{"formula": "reaction Al(CH3CH(CH2)CH3)(MeCp)* → Al(CH3CH(CH2)CH3)* + (MeCp)* on Al-terminated D023-ZrAl3(110)", "xc": "optB88-vdW//rev-vdW-DF2", "remark": "the same calculation in rev-vdW-DF2 missed its lab check; no saddle, as the path falls straight to the products; the top lies below the separated reactants or products", "barrier along the proposed path, relative to the adsorbed reactant [eV]": -0.08}
{"formula": "reaction Ir(C2H4)2(Cp)* → Ir(cyclo[CCHCHCHCH])(C2H4)2* + H* on Ir(111) precovered with 5.0 O per nm²", "case": "surface cell area 1.61 nm²", "xc": "rev-vdW-DF2", "remark": "this method missed its lab check on clean surfaces' barriers; the barrier may be too low, as DFT didn't follow the whole path; no saddle, as the path falls straight to the products", "barrier along the proposed path, relative to the adsorbed reactant [eV]": 0.17}
{"formula": "the reaction Al(CH3)3Cl* → Al(CH3)2Cl* + CH3* on Al-terminated Ni2Al3(10-11)", "xc": "rev-vdW-DF2", "remark": "this method missed its lab check; no saddle, as the path falls straight to the products", "barrier along the proposed path, relative to the adsorbed reactant [eV]": 0.10}
{"formula": "reaction NiCp(NO)* → Ni(NO)* + (Cp)* on Al-terminated NiAl(100)", "xc": "optB88-vdW//rev-vdW-DF2", "remark": "the same calculation in rev-vdW-DF2 missed its lab check; an adsorbate's ring lies on the surface, and has nearly left its metal; it probably has a faster way to split; no saddle, and the path may rise further", "barrier along the proposed path, relative to the adsorbed reactant [eV]": 0.21}
{"formula": "SiHF(ads) → SiH(ads) + F(ads) on NiSi(010) (Ni/Si termination, b < a < c)", "xc": "r²SCAN+rVV10//rev-vdW-DF2", "remark": "the same calculation in rev-vdW-DF2 missed its lab check; the barrier may be far too high, as the top wasn't joined to the reactant; no saddle, as the path falls straight to the products", "barrier along the proposed path, relative to the adsorbed reactant [eV]": 0.50}
{"formula": "dissociation of adsorbed AlH₃Cl into adsorbed AlH₂Cl and H on Mo(110)", "xc": "RPBE//rev-vdW-DF2", "remark": "a bond is so stretched that an adsorbate may be little more than its pieces; the path may not begin at the reactant's pose; no saddle was found on the path", "barrier along the proposed path, relative to the adsorbed reactant [eV]": 0.26}
{"formula": "reaction PtF6* → PtF5* + F* on Si-terminated PtSi(011) (axes b < a < c) precovered with 3.8 CH3 per nm²", "case": "surface cell area 1.58 nm²", "xc": "optB88-vdW//rev-vdW-DF2", "remark": "the same calculation in rev-vdW-DF2 missed its lab check on clean surfaces' barriers; an adsorbed state may be short-lived; it may split as it lands; no saddle, as the path falls straight to the products; further bonds break past the saddle; the top lies below the separated reactants or products", "barrier along the proposed path, relative to the adsorbed reactant [eV]": -0.13}
{"formula": "reaction Cu(cyclo[CH2CH2CHCHCH2CHCHCH])(hfac)* → Cu(hfac)* + cyclo[CH2CH2CHCHCH2CHCHCH]* on Al/Cu-terminated η2-CuAl(001) (axes b < c < a)", "case": "hfac: hexafluoroacetylacetonate", "xc": "rev-vdW-DF2", "remark": "this method missed its lab check; close to its periodic image, so may depend on the cell's size; no saddle, and the path may rise further", "barrier along the proposed path, relative to the adsorbed reactant [eV]": 0.21}
{"formula": "reaction Co(tmeda)Cl2* → CoCl2* + tmeda* on Co/Si-terminated CoSi(100) precovered with 5.1 CH3 per nm²", "case": "1.56 nm² cell, tmeda: tetramethylethylenediamine", "xc": "r²SCAN+rVV10//rev-vdW-DF2", "remark": "the same calculation in rev-vdW-DF2 missed its lab check on clean surfaces' barriers; the energy of spin polarization is rev-vdW-DF2's; no saddle was found on the path; the slab's lower magnetic state isn't used; may be off by tenths of an eV, from the treatment of spin", "barrier along the proposed path, relative to the adsorbed reactant [eV]": 0.43}
{"formula": "Si₃H₈* dissociation into SiH₃SiHSiH₃* and H* on Si-terminated NbSi₂(101̄2) with 6.5 preadsorbed Br atoms per nm²", "case": "surface cell area 1.53 nm²", "xc": "optB88-vdW//rev-vdW-DF2", "remark": "the same calculation in rev-vdW-DF2 missed its lab check on clean surfaces' barriers; the surface itself rearranges; an adsorbed state may be short-lived; the layer rearranges into a higher form than its reference, and a lower one may exist; the barrier may be far too high, as the top wasn't joined to the reactant; getting through the layer probably has a higher barrier; no saddle, as the path falls straight to the products", "barrier along the proposed path, relative to the adsorbed reactant [eV]": 1.29}
{"formula": "reaction Al(C₂H₅)₃* → Al(C₂H₅)₂* + C₂H₅* on Al/Co-terminated CoAl(110) precovered with 2.2 CH₂CHCH₂ per nm²", "case": "surface cell area 0.91 nm²", "xc": "rev-vdW-DF2", "remark": "this method missed its lab check on clean surfaces' barriers; an adsorbed state may be short-lived; no saddle, as the path falls straight to the products", "barrier along the proposed path, relative to the adsorbed reactant [eV]": 0.11}